[r2SCAN+U] SrMn(PO4)2 (C2/m): energy above the ground-state hull = 0.0 meV atom⁻¹, mass density = 3.76 g/cm3
[r2SCAN and HSE06] MgGeIrO6 (P-31c): wavenumber of the most intense infrared band = 519 cm-1, integrated intensity of the strongest infrared absorption band = 4028 km/mol, total IR intensity = 9161 km/mol, maximum polar-mode LO frequency ω_LO = 720 cm-1
[r2SCAN meta-GGA] YAgSe2 (P-421m): ordinary refractive index = 2.841, n_c = 2.714
[r2SCAN meta-GGA] Ba2Cu3O5 (Cmmm), at 600 K: 50% thermal conductivity accumulation frequency = 61 cm-1, 90% thermal conductivity accumulation frequency = 231 cm-1
[r2SCAN meta-GGA] Ni2In3 (P-3m1): relative increase in electrical resistivity with temperature at 300 K = 0.36 % per K, ρ(77 K) = 1.2 μΩ cm, electrical resistivity ρ at 300 K of a 8 nm wire oriented along the most favourable of the three axes = 20 μΩ cm, current-weighted electron mean free path at 300 K = 22 nm, Drude lifetime τ_D at T = 300 K = 25 fs, Wiedemann–Franz electronic thermal conductivity at 300 K = 100 W/m·K
[r2SCAN+SOC] 2H-GaSb, electrons (remark: The undoped crystal's own electrons and holes change the coefficient by 10 μV/K or more up to 10¹⁸ per cm³ at 600 K and up to 10¹⁹ at 900 K, and the second set's often at heavier doping and lower temperature too. Those values hang on the gap, and on giving electrons and holes the same relaxation time. r2SCAN usually makes a gap too narrow. HSE06 gives these bands a gap of 0.50 eV): maximum power factor divided by relaxation time at 300 K = 21 ×10¹⁰ W/(m K² s), maximum power factor divided by relaxation time at 600 K = 68 ×10¹⁰ W/(m K² s), maximum power factor divided by relaxation time at 900 K = 130 ×10¹⁰ W/(m K² s)
[PBEsol+U] wolframite-type NiWO4: ε(0) = 15; vs experimental value: static permittivity 19.7 (298 K, epsilon33 component, 5-500 kHz)
[HSE06+SOC] AuGaSe2 (P42/m), holes: thermopower at 600 K for a doping level of 1e+18 cm⁻³ = 603 μV/K, thermopower at 600 K for a doping level of 1e+19 cm⁻³ = 406 μV/K, thermopower at 600 K for a doping level of 1e+20 cm⁻³ = 217 μV/K, thermopower at 600 K for a doping level of 1e+21 cm⁻³ = 75 μV/K